Compound, System, Method, Remark, Result
amorphous HfO₂ with 6.7×10¹⁴ OH/cm², "reaction Hf(NMe2)4 → HfC8H24N4(H)* (in which the surface's O-H bond parts, with what it took from the surface in brackets; Hf(NMe2)4 = tetrakis(dimethylamido)hafnium) at a full inhibitor layer of 1-hexyne (bound by BuCCH + OH* → C6H9* + H2O; 5.0 per nm²), slab cell with a surface area of 1.19 nm²", HSE06-D3(BJ)//r2SCAN+rVV10, "not checked against measurements; a product has no bond to the surface, and might desorb; one patch of a glass that a learned potential made; the inhibitors move aside, over an unknown barrier", "reaction energy to the adsorbed products, relative to the separated reactants 2.16 eV"
"bare NiSi(010), in the setting Pnma, whose b is the shortest axis", "reaction Ru(EtCp)2 → C14H17Ru* + H* (by C-H scission; Ru(EtCp)2 = bis(ethylcyclopentadienyl)ruthenium) at a full inhibitor layer of aniline (bound by aniline → C6H6N* + H*; 2.7 per nm²), less one molecule per cell,, 1.13 nm² cell, gas at 10 Pa", transition-state theory on r2SCAN+rVV10, not checked against measurements; assumes that the H is carried off; crowded by its periodic images; the slab has a lower form; with estimated vibrations, "log10(net TOF / s⁻¹) at 150 °C, without competing reactions -2.7; log10(net TOF / s⁻¹) at 250 °C, without competing reactions -2.3; log10(net TOF / s⁻¹) at 350 °C, without competing reactions -2.2"
"distorted cubic TaN(100), bare", "reaction C4H10O3P* + H2O → BuPO3H2 + OH* at a full inhibitor layer of butylphosphonic acid (bound by BuPO3H2 → PC4H10O3* + ½ H2; 5.2 per nm²), slab cell with a surface area of 1.54 nm²", r2SCAN+rVV10, the ideal slab's distortion is peculiar to this cell; the reference surface relaxed to a lower form, Bader charge on the reacting H atom in the transition state 0.66 e
clean (001) surface of C54-TiSi₂, "reaction [C2H5O]* + MoCl5 → Cl* + [C2H5O]MoCl4 at a full inhibitor layer of ethanol (bound by EtOH → C2H5O* + H*; 5.1 per nm²), slab cell with a surface area of 1.57 nm²", rev-vdW-DF2//r2SCAN+rVV10, "not checked against measurements; an unconfirmed saddle; the adsorbed precursor is ionized, so this holds only at about one per cell; the slab has a lower form", surface reaction barrier starting from the adsorbed state 0.81 eV
amorphous TiO2 with 4.1 OH per nm², "HfCl4 adsorbed on a full inhibitor layer of trimethoxy(propyl)silane (bound by Si(nPr)(OMe)3 + H* → SiC5H13O2* + CH4O; 2.0 per nm²), 1.46 nm² cell, gas at 10 Pa", transition-state theory on r2SCAN+rVV10, not checked against measurements; it binds more strongly between the inhibitors; one patch of a glass that a learned potential made; with estimated vibrations, "log10(equilibrium coverage) of the molecularly adsorbed species at 250 °C, as a fraction of sites and with reactions neglected -0.1"
bare (110) face of tungsten, "reaction WOCl4 → WOCl3* + Cl* at a full inhibitor layer of aniline (bound by aniline → C6H6N* + ½ H2; 2.7 per nm²), less one molecule per cell,, slab cell with a surface area of 1.48 nm²", r2SCAN+rVV10, not checked against measurements, "reaction energy to the adsorbed products, relative to the separated reactants -5.17 eV"
amorphous SiO₂ with 4.1×10¹⁴ OH/cm², "reaction O-[C3H9Si]* + Si(OH)(OtBu)3 → O-Si(OtBu)3* + [C3H9Si]OH (Si(OH)(OtBu)3 = tris(tert-butoxy)(hydroxy)silane) at a full inhibitor layer of (dimethylamino)trimethylsilane (bound by SiMe3(NMe2) + H* → SiC3H9* + C2H7N; 2.8 per nm²), less one molecule per cell,, slab cell with a surface area of 1.45 nm²", ωB97M-V//r2SCAN+rVV10, not checked against measurements; one patch of a glass that a learned potential made; the slab has a lower form, "reaction energy to the adsorbed products, relative to the separated reactants -0.15 eV; reaction energy between isolated reactants and isolated products 0.22 eV"
amorphous Al₂O₃ with 7.2×10¹⁴ OH/cm², "reaction GaCl3 → GaCl2* + Cl* at a full inhibitor layer of aniline (bound by aniline + OH* → C6H6N* + H2O; 4.5 per nm²), 1.11 nm² supercell, gas pressure 10 Pa", transition-state theory on rev-vdW-DF2//r2SCAN+rVV10, "not checked against measurements; in the adsorbed product the ligand only bridges to the surface; one patch of a glass that a learned potential made; the product can fall back, so it assumes a further step that takes 1 s; the slab has a lower form; with estimated vibrations", "log10(net TOF / s⁻¹) at 150 °C, without competing reactions -17.9; log10(net TOF / s⁻¹) at 250 °C, without competing reactions -17.1; log10(net TOF / s⁻¹) at 350 °C, without competing reactions -16.5"
"Si(100)-(2×1), with one H on each dimer atom, carrying the product of Mo(C6H6)2 → Mo(C6H6)* + C6H6", "reaction Mo(C6H6)* + H2 → Mo(H2)* + C6H6 (with further changes of bonds, with the co-reactant's H-H bond parted), 1.18 nm² cell", r2SCAN+rVV10, not checked against measurements; other bonds change too; the precursor's own reaction is doubtful; the reference surface isn't in its lowest form; the reference surface relaxed to a lower form, reaction energy between isolated reactants and isolated products 1.61 eV
clean TiN(100), "reaction [C11H19O2]* + Ru(tmm)(CO)3 → [C11H19O2]Ru(tmm)(CO)2* + CO (Ru(tmm)(CO)3 = tricarbonyl(trimethylenemethane)ruthenium) at a full inhibitor layer of 2,2,6,6-tetramethyl-3,5-heptanedione (enol) (bound by Hthd → C11H19O2* + ½ H2; 1.7 per nm²), slab cell with a surface area of 1.78 nm²", r2SCAN+rVV10, "not checked against measurements; from a constrained structure, not a true saddle", apparent barrier (transition state vs. separated reactants) 3.83 eV; surface reaction barrier starting from the adsorbed state 4.34 eV
"amorphous MoO3 with 4.1 OH per nm² (a model of molybdenum's native oxide), carrying the product of O-H* + Mo(NtBu)2(NMe2)2 → O-Mo(NtBu)2(NMe2)* + HNMe2", "H2 adsorbed, 1.46 nm² supercell, gas pressure 10 Pa", transition-state theory on r2SCAN+rVV10, not checked against measurements; one patch of a glass that a learned potential made, "log10(equilibrium coverage) of the molecularly adsorbed species at 250 °C, as a fraction of sites and with reactions neglected -7.7"
bare (111) face of copper, "reaction Ru(tmm)(CO)3 → Ru(CO)3* + tmm* (Ru(tmm)(CO)3 = tricarbonyl(trimethylenemethane)ruthenium) at a full inhibitor layer of isopropanol (bound by iPrOH → C3H7O* + ½ H2; 3.4 per nm²), less one molecule per cell,, 1.48 nm² supercell, gas pressure 10 Pa", transition-state theory on r2SCAN+rVV10, "not checked against measurements; from a constrained structure, not a true saddle; the inhibitors move aside, over an unknown barrier; the product can fall back, so it assumes a further step that takes 1 s; the top may be a constrained point on the way into the layer; with estimated vibrations", "log10(net TOF / s⁻¹) at 150 °C, without competing reactions -2.6; log10(net TOF / s⁻¹) at 250 °C, without competing reactions -4.7; log10(net TOF / s⁻¹) at 350 °C, without competing reactions -6.0"
"W native oxide, modeled as a-WO₃ with 4.1 OH/nm²", "reaction O-H* + Ru(PhEt)(Et-chd) → O-Ru(PhEt)(Et-chd·H)* (Ru(PhEt)(Et-chd) = (1-ethyl-1,4-cyclohexadiene)(ethylbenzene)ruthenium), 1.46 nm² supercell, gas pressure 10 Pa", transition-state theory on optB88-vdW//r2SCAN+rVV10, "r2SCAN+rVV10 missed its lab check on sticking probabilities; a higher saddle may lie on the way; a lower path may exist; an electron probably moves on adsorption; an upper limit; crowded by its periodic images; one patch of a glass that a learned potential made; the adsorbed molecule is an ion; the product can fall back, so it assumes a further step that takes 1 s; with estimated vibrations", "log10(net TOF / s⁻¹) at 150 °C, without competing reactions -2.0; log10(net TOF / s⁻¹) at 250 °C, without competing reactions -0.3; log10(net TOF / s⁻¹) at 350 °C, without competing reactions -0.9; log10(net TOF / s⁻¹) at 450 °C, without competing reactions -2.7"
"β-Si3N4(0001) with 6.0 OH and 6.0 NH per nm², carrying the product of O-H* + Ru(cymene)(chd) → O-Ru(cymene)(chd·H)*", "reaction Ru(cymene)(chd·H)* + H2 → RuH(cymene)* + chd·H2, slab cell with a surface area of 1.50 nm²", r2SCAN+rVV10, not checked against measurements; a lower path may exist; the saddle may be that of another motion; the slab has a lower form, surface reaction barrier starting from the adsorbed state 0.66 eV; apparent barrier (transition state vs. separated reactants) 0.57 eV
bare (111) face of rhodium, "reaction Ru(EtCp)2 → C14H17Ru* + H* (by C-H scission; Ru(EtCp)2 = bis(ethylcyclopentadienyl)ruthenium) at a full inhibitor layer of aniline (bound by aniline → C6H6N* + ½ H2; 3.0 per nm²), 0.99 nm² supercell, gas pressure 10 Pa", transition-state theory on rev-vdW-DF2//r2SCAN+rVV10, not checked against measurements; its electronic state is in doubt; r2SCAN+rVV10's magnetism here may be an artefact; with estimated vibrations, log10 of the rate constant of the reverse reaction in s⁻¹ at 250 °C 11.1; log10 of the reactive sticking probability at 250 °C -12.8
bare (110) face of molybdenum, "reaction MoCl5 → MoCl4* + Cl* at a full inhibitor layer of octylphosphonic acid (bound by OctPO3H2 → PC8H18O3* + ½ H2; 5.9 per nm²), 1.54 nm² supercell, gas pressure 10 Pa", transition-state theory on optB88-vdW//r2SCAN+rVV10, "not checked against measurements; from a constrained structure, not a true saddle; the adsorbed precursor is ionized, so this holds only at about one per cell; the final products' energy is unknown; with estimated vibrations", "log10(net TOF / s⁻¹) at 250 °C, without competing reactions -73.3; log10(net TOF / s⁻¹) at 400 °C, without competing reactions -57.3; log10(net TOF / s⁻¹) at 550 °C, without competing reactions -47.0"
bare (0001) face of ruthenium, "reaction Hf(NMe2)4 → Hf(NMe2)3* + NMe2* (Hf(NMe2)4 = tetrakis(dimethylamido)hafnium) at a full inhibitor layer of butylsilane (bound by SiH3(nBu) → SiC4H10* + H2; 6.3 per nm²), less one molecule per cell,, 1.57 nm² supercell, gas pressure 10 Pa", transition-state theory on optB88-vdW//r2SCAN+rVV10, "not checked against measurements; a surface atom is drawn up, over an unknown barrier; from a constrained structure, not a true saddle; the reference layer relaxed to a lower form; with estimated vibrations", "log10 k_fwd (k_fwd in s⁻¹, adsorbed reactant) at 250 °C -55.2"
bare (111) face of platinum, "reaction C6H17N2Si* + H2O → SiMe2(NMe2)2 + OH* at a full inhibitor layer of bis(dimethylamino)dimethylsilane (bound by SiMe2(NMe2)2 → SiC6H17N2* + ½ H2; 1.2 per nm²), 1.67 nm² supercell, gas pressure 10 Pa", transition-state theory on rev-vdW-DF2//r2SCAN+rVV10, r2SCAN+rVV10 missed its lab check on layers' densities and losses, "Arrhenius activation energy referenced to the adsorbed state at 250 °C 1.60 eV; log10 k_fwd (k_fwd in s⁻¹, adsorbed reactant) at 250 °C -4.4; log10 of the rate constant of the reverse reaction in s⁻¹ at 250 °C 5.1; E_a for desorption of the gaseous product (Arrhenius, 250 °C) 1.14 eV; log10(k_des/s⁻¹) of the gaseous product at 250 °C 10.3; log10 of the reactive sticking probability at 250 °C -15.0"
"hydroxylated monoclinic ZrO2(-111), with 4.5 bridging OH per nm², carrying the product of O-H* + MoOCl4 → O-MoOCl3* + HCl", "reaction MoOCl3* + H2 → MoHOCl2* + HCl, 1.33 nm² cell, gas at 10 Pa", transition-state theory on optB88-vdW//r2SCAN+rVV10, not checked against measurements, "log10(net TOF / s⁻¹) at 150 °C, without competing reactions -12.1; log10(net TOF / s⁻¹) at 250 °C, without competing reactions -9.3; log10(net TOF / s⁻¹) at 350 °C, without competing reactions -7.4; log10(net TOF / s⁻¹) at 450 °C, without competing reactions -6.0"
adsorbate-free Ge(100) with p(2×2) dimer buckling, "reaction PH2(tBu) → PH(tBu)* + H* (PH2(tBu) = (tert-butyl)phosphine), 1.28 nm² supercell, gas pressure 10 Pa", transition-state theory on HSE06-D3(BJ)//r2SCAN+rVV10, r2SCAN+rVV10 missed its lab check on sticking probabilities; a lower path may exist, "Arrhenius activation energy referenced to the adsorbed state at 250 °C 0.93 eV; log10 k_fwd (k_fwd in s⁻¹, adsorbed reactant) at 250 °C 3.8; log10 of the rate constant of the reverse reaction in s⁻¹ at 250 °C 2.0; log10 of the site-normalized forward reaction rate in s⁻¹ at 250 °C, treating the reaction as irreversible 3.7"
"wurtzite CoO(0001) with 5.7 bridging OH per nm² (a model of cobalt's native oxide), carrying the product of O-H* + RuCpEt(CO)2 → O-RuEt(CO)2* + CpH", "reaction RuEt(CO)2* + H2 → RuH(CO)2* + C2H6, slab cell with a surface area of 1.40 nm²", optB88-vdW//r2SCAN+rVV10, not checked against measurements; a higher saddle may lie on the way; this method nearly closes the oxide's gap, surface reaction barrier starting from the adsorbed state 1.00 eV; apparent barrier (transition state vs. separated reactants) 0.91 eV
amorphous InGaZnO₄ with 6.9×10¹⁴ OH/cm², "reaction O-H* + HfCp(NMe2)3 → O-Hf(C5H5)(NMe2)2* + HNMe2 (HfCp(NMe2)3 = (cyclopentadienyl)tris(dimethylamido)hafnium), slab cell with a surface area of 1.16 nm²", optB88-vdW//r2SCAN+rVV10, not checked against measurements; one patch of a glass that a learned potential made; the slab has a lower form, "reaction energy to the adsorbed products, relative to the separated reactants -2.48 eV; reaction energy between isolated reactants and isolated products -1.84 eV; desorption energy of the gaseous by-product 0.64 eV"
"Si0.5Ge0.5(100)-(2×1), with one H on each dimer atom", "reaction PH2(tBu) → PH(tBu)* + H* (PH2(tBu) = (tert-butyl)phosphine), 1.22 nm² cell, gas at 10 Pa", transition-state theory on optB88-vdW//r2SCAN+rVV10, "r2SCAN+rVV10 missed its lab check on sticking probabilities; one random arrangement of the alloy; the product can fall back, so it assumes a further step that takes 1 s", "log10(net TOF / s⁻¹) at 150 °C, without competing reactions -7.3; log10(net TOF / s⁻¹) at 250 °C, without competing reactions -8.5; log10(net TOF / s⁻¹) at 350 °C, without competing reactions -9.2; log10(net TOF / s⁻¹) at 450 °C, without competing reactions -9.8"